Calculated properties

Calculations on tetragonal KPd2H4 [I4/mmm] with r2SCAN+rVV10 yield a ħω_p (largest principal component) of 5.47 eV and a difference between the maximum and minimum plasma frequencies of 4.97 eV.
With r2SCAN meta-GGA, we obtain for orthorhombic nickel monoboride (NiB) [Cmcm] a spin polarization of the current (negative for minority spin) of 0.0 %.
Calculations on orthorhombic YRh2Zn3 [Cmm2] with GGA-PBEsol yield a mean atomic volume of 16.1 A^3/atom.
Calculations on trigonal Ca2Hg2Po [P-3m1] with r2SCAN meta-GGA yield a middle plasma frequency divided by the lowest of 8.7.
With an independent-particle absorption spectrum (r2SCAN, shifted to HSE06's gap), we obtain for tetragonal KCuO [I4/mmm] a high-frequency dielectric constant ε_∞ in the independent-particle approximation of 3.52, an Abbe number (ν_d) of 11.8, a spread in the absorption edge across light polarizations of 0.62 eV and a theoretical blueshift of the optical absorption onset from the electronic band gap of 0.20 eV.
With PBEsol with the coupling to phonons, we obtain for cubic TlB6 [Pm-3m] a Sommerfeld coefficient of 12.50 mJ/(mol K²).
Calculations on Na2HfF6 [P42/mnm] with r2SCAN meta-GGA yield a heat of formation of -3.65 eV atom⁻¹.
Calculations on LuAgTe2 [P3m1] with r2SCAN+rVV10 yield a mean atomic volume of 30.3 A^3/atom.
With r2SCAN meta-GGA, we obtain for cubic CaMgHg2 [Fm-3m] a flat-surface solar absorptance of 17 %, a −Re(ε)/Im(ε) at a wavelength of 555 nm of 2.94, a power reflection coefficient at 555 nm of 87 %, a daylight transmittance at a film thickness of 10 nm of 46 % and a difference in reflectivity between polarization directions at a wavelength of 555 nm of 0 points.
With PBE0, we obtain for tetragonal lithium aluminium chloride (LiAlCl4) [I-4] an E_g^PBE0 of 7.85 eV.
With r2SCAN+rVV10 with independent particles and HSE06's gap, at long wavelengths, we obtain for tetragonal Na2CaTeBr2 [I4/mmm] a static birefringence Δn (IPA) of 0.103 and a static refractive index in the independent-particle approximation of 1.96.
Calculations on β1-trinickel silicide with GGA-PBEsol yield a ρ(300 K) for 8 nm × 8 nm wire of 64.5 micro-ohm cm.
With r2SCAN+rVV10, we obtain for Cs2LiCoBr6 [P-3m1] a ρ of 4.56 g/cm^3, a formation energy ΔE_cp relative to the most competing phases of -4 meV per atom and a cohesion energy of 3.11 eV atom⁻¹.
With r2SCAN+rVV10, we obtain for orthorhombic Ba2ZnBi2 [Ibam] a net magnetization of 0.00 μB/atom.
With HSE06 hybrid DFT, we obtain for rhombohedral CaAl2Sb2 [R-3m] a theoretical minimum direct energy gap of 1.27 eV.
With r2SCAN meta-GGA, we obtain for Ra2MoO5 [Pna21] a theoretical minimum direct energy gap of 3.16 eV.